Simulation summary

Task: estimate the r2SCAN, from the optical spectrum result for trigonal Ru2CuAl3 in P-3m1.
Answer: plasma frequency ωp of the free electrons 4.93 eV

Q: What does r2SCAN+rVV10, from the optical spectrum give for tetragonal Hg8Bi in I4/mmm?
A: The plasma frequency ωp of the free electrons is 4.93 eV.

Task: estimate the r2SCAN, from the optical spectrum result for cubic Cr3RhN in Pm-3m.
Answer: plasma frequency ωp of the free electrons 3.30 eV

Task: estimate the r2SCAN, from the optical spectrum result for Hf2S in P63/mmc.
Answer: plasma frequency ωp of the free electrons 2.99 eV

Task: estimate the r2SCAN, from the optical spectrum result for rhombohedral Ba3O in R-3.
Answer: plasma frequency ωp of the free electrons 1.61 eV

Task: estimate the r2SCAN, from the optical spectrum result for monoclinic Y3Pt4Ge6 in P21/m.
Answer: plasma frequency ωp of the free electrons 3.81 eV

Q: What does r2SCAN+rVV10, from the optical spectrum give for alpha-Ti3AlC2?
A: The plasma frequency ωp of the free electrons is 3.33 eV.

Q: What does PBEsol, from the optical spectrum give for trigonal Sc2Zr3N4 in P-3m1 (wavelength: 633, thickness: 10)?
A: The plasma frequency ωp of the free electrons is 2.60 eV.

Q: What does r2SCAN+rVV10, from the optical spectrum give for LiSn2Te3 in P-3m1?
A: The plasma frequency ωp of the free electrons is 3.34 eV.

Task: estimate the r2SCAN, from the optical spectrum result for hexagonal CaNi2Cu3 in P6/mmm.
Answer: plasma frequency ωp of the free electrons 4.54 eV

Task: estimate the r2SCAN, from the optical spectrum result for orthorhombic ZrRhCu in Cmcm.
Answer: plasma frequency ωp of the free electrons 3.95 eV

Task: estimate the r2SCAN+rVV10, from the optical spectrum result for Co2Si in Pnma.
Answer: plasma frequency ωp of the free electrons 3.06 eV

Q: What does r2SCAN, from the optical spectrum give for orthorhombic ZrMoMn in Imma?
A: The plasma frequency ωp of the free electrons is 3.23 eV.

Task: estimate the r2SCAN, from the optical spectrum result for trigonal Ti6CN in P-31c.
Answer: plasma frequency ωp of the free electrons 1.78 eV

Task: estimate the r2SCAN, from the optical spectrum result for orthorhombic Fe5Ni3 in Cmmm.
Answer: plasma frequency ωp of the free electrons 6.24 eV

Q: What does r2SCAN+rVV10, from the optical spectrum give for cubic NaCd3 in Fm-3m?
A: The plasma frequency ωp of the free electrons is 7.65 eV.

Q: What does r2SCAN, from the optical spectrum give for tetragonal Ba2Ti2O5 in P4/mmm?
A: The plasma frequency ωp of the free electrons is 1.74 eV.

Task: estimate the r2SCAN, from the optical spectrum result for orthorhombic BaMg4Ag in Pmma.
Answer: plasma frequency ωp of the free electrons 3.98 eV

Task: estimate the r2SCAN+rVV10, from the optical spectrum result for Sc4TeS2 in R-3m.
Answer: plasma frequency ωp of the free electrons 2.33 eV

Task: estimate the r2SCAN, from the optical spectrum result for orthorhombic TiTa2C in Cmmm.
Answer: plasma frequency ωp of the free electrons 4.13 eV

Task: estimate the r2SCAN, from the optical spectrum result for orthorhombic Nb3C in Pmmn.
Answer: plasma frequency ωp of the free electrons 3.85 eV

Q: What does r2SCAN, from the optical spectrum give for hexagonal Nb2Co3Si in P63/mmc?
A: The plasma frequency ωp of the free electrons is 2.41 eV.

Q: What does r2SCAN+rVV10, from the optical spectrum give for trigonal Li5H4 in P-3m1?
A: The plasma frequency ωp of the free electrons is 2.71 eV.

Task: estimate the r2SCAN, from the optical spectrum result for hexagonal Sc5Al4 in P63/mcm.
Answer: plasma frequency ωp of the free electrons 2.09 eV